First-principles data

Calculations on a sheet of W2S3Se with DFT-HSE06 (remark: doubtful) yield an electron affinity of 3.25 eV.
Calculations on a 2D sheet of PtSe₂ (platinum(IV) selenide) with PW91 yield an electron affinity of 4.43 eV.